| formula | symmetry | case | theory | result |
|---|---|---|---|---|
| Sr2PbO4-type cadmium stannate | - | +0.75% uniaxial deformation along [001] | PET-MAD-S 1.6+D3(BJ) (machine-learned potential) | energy relative to the unstrained cell 0.454 meV/atom; uniaxial stress, positive in tension 1.553 GPa |
| rocksalt gallium nitride | Fm-3m | -1% uniaxial deformation along [001] | DFT-LDA | energy relative to the unstrained cell 0.791 meV/atom; uniaxial stress, positive in tension -2.819 GPa |
| InAlCl6 | C2 | -0.5% biaxial strain in the (001) plane | rVV10 | energy relative to the unstrained cell 0.275 meV/atom; mean in-plane stress, positive in tension -0.359 GPa |
| cadmium tin arsenide (CdSnAs2) | P-4m2 | (001) in-plane biaxial strain of +2.4%, no out-of-plane cell relaxation | r2SCAN meta-GGA | energy relative to the unstrained cell 11.12 meV/atom; mean in-plane stress, positive in tension 2.601 GPa |
| Sr2MnSnO6 | I4/m | (001) plane strained biaxially by +1.2% | PET-OMat-S (machine-learned potential) | energy relative to the unstrained cell 2.916 meV/atom; mean in-plane stress, positive in tension 3.034 GPa |
| silicon-III | - | (111) in-plane biaxial strain of +1%, no out-of-plane cell relaxation | r2SCAN meta-GGA | energy relative to the unstrained cell 2.627 meV/atom; mean in-plane stress, positive in tension 2.259 GPa |
| AlB3N4 | P-4m2 | (001) in-plane biaxial strain of +3.6%, no out-of-plane cell relaxation | r2SCAN meta-GGA | energy relative to the unstrained cell 40.06 meV/atom; mean in-plane stress, positive in tension 24.58 GPa |
| CsCdTlCl6 | P312 | (0001) plane strained biaxially by -0.75% | r2SCAN meta-GGA | energy relative to the unstrained cell 0.369 meV/atom; mean in-plane stress, positive in tension -0.226 GPa |
| cinnabar-phase cadmium telluride | - | +1% uniaxial deformation along [1-100] | GGA-PBEsol | energy relative to the unstrained cell 0.328 meV/atom; uniaxial stress, positive in tension 0.428 GPa |
| ZrTeS4 | P2/m | shear strain of +3.6% between the [100] and [010] directions | PET-OMat-S+D3(BJ) (machine-learned potential) | energy relative to the unstrained cell 0.887 meV/atom; shear stress 0.343 GPa |
| CsBi2F7 | Cmmm | +0.75% uniaxial strain along [001] | r2SCAN meta-GGA | energy relative to the unstrained cell 0.435 meV/atom; uniaxial stress, positive in tension 0.949 GPa |
| KBr2 | C2/m | (100) plane strained biaxially by +1.5% | GGA-PBEsol | energy relative to the unstrained cell 0.656 meV/atom; mean in-plane stress, positive in tension 0.181 GPa |